{"compound": "gallium nitride (GaN)", "system": "rhenium-for-gallium substitution (Re_Ga), charge +2, spin 1, about C3v symmetry, nucleus: Ga with 4 N at 1.93 to 2.03 Å, 3.27 Å from the atom with the most spin, mean of 3 alike", "method": "r²SCAN on HSE06 geometries", "remark": "the isotropic part lacks core polarization; in a test radical the isotropic part was over 25% off the all-electron value", "isotropic ⁶⁹Ga hyperfine coupling a [MHz]": 35.1, "axial ⁶⁹Ga hyperfine coupling b (A∥ = a + 2b) [MHz]": 3.28}
{"compound": "β-Ga2O3", "space_group": "C2/m", "system": "Bi on Ga's site, charge +1, spin 1/2, on the Ga site with 6 O at a mean 2.00 Å, about Cs symmetry, nucleus: Ga with 4 O at 1.81 to 1.85 Å, 3.44 Å from the atom with the most spin, mean of 2 alike", "method": "r²SCAN on HSE06 geometries", "remark": "the isotropic part lacks core polarization; in a test radical the isotropic part was over 25% off the all-electron value", "isotropic ⁶⁹Ga hyperfine coupling a [MHz]": 20.6, "axial ⁶⁹Ga hyperfine coupling b (A∥ = a + 2b) [MHz]": 2.04}